* NaAg2GaF8 (C2/m, No. 12): r²SCAN mean electron mass 11.00 m_e
* C40H16Br2N8O2 (C2, No. 5): r2SCAN + spin-orbit coupling valence spin splitting 0.00 meV, conduction spin splitting 0.00 meV
* Fe2Ni5 (C2/c, No. 15): r²SCAN elastic constant (C46) -9.1 GPa
* LaMoB3 (P21/m): r²SCAN nearest neighbours (B–B) 1.75 Å, nearest neighbours (Mo–B) 2.32 Å, nearest neighbours (La–B) 2.74 Å
* Sc3TeS (P2_1/m, No. 11): r²SCAN elastic constant (C44) 58.1 GPa, elastic constant (C55) 37.8 GPa, elastic constant (C66) 61.7 GPa, elastic constant (C15) 5.2 GPa, elastic constant (C25) 0.5 GPa, elastic constant (C35) -6.7 GPa
* DyMnSi (Pnma, No. 62): r²SCAN (remark: 4f moments left out) log moment slope with log volume 0.69, hydrostatic bulk modulus 84.8 GPa
* Ag3Zn3Ga2 (C2/m, No. 12): r²SCAN width of hyperbolic range 0.00 eV, mean interband ε2 from 800 to 2500 nm 73
* CoBrF2 (C2/m): r2SCAN+U+rVV10 site moments (Co) 2.63 μB, site moments (F) 0.09 μB
* Ir5Pt (Cmmm, No. 65): r²SCAN states at the Fermi level 1.03 per eV per atom
* HfFeGe (I4/mmm): r²SCAN calculated band gap with spin-orbit coupling 0.00 eV
* Sr2ZnGe (P2_1/m, No. 11): r²SCAN energy of formation -0.51 eV/atom
* Rb2USi3O9 (P6_3/m, No. 176): r2SCAN+U shifted to the HSE06 gap onset of direct absorption at 1 per μm 5.24 eV, calculated onset above band gap 1.69 eV, onset of direct absorption at 10 per μm 6.22 eV, direct absorption at 589 nm 0.00 per μm, efficiency of an ideal solar cell 0.5 μm thick by direct absorption 0.0 %
* Y6C2O2N (C2/m, No. 12): r²SCAN colour CIELAB (L*) 60, colour CIELAB (a*) -2, colour CIELAB (b*) 6, colour CIELAB (C*) 7
* (NH4)2SeBr6 (Fm-3m): r2SCAN+rVV10 mean electron mass 0.34 m_e
* Ac(SeO4)Cl (C2/m, No. 12): r²SCAN energy of formation -1.98 eV/atom
* Mg4IrAg3 (P4/mmm, No. 123): r²SCAN nearest neighbours (Mg–Ir) 2.69 Å, nearest neighbours (Mg–Ag) 2.85 Å